DFT results

According to DFT-r2SCAN, AuAg4 (space group I4/m) (remark: without LO-TO splitting) has a maximum zone-center phonon frequency (no LO-TO splitting) of 147 cm-1.